Calculations on a self-trapped electron in hexagonal CdSe with r²SCAN+rVV10 (remark: no self-trapped carrier was found) yield an E_trap of 0.00 eV.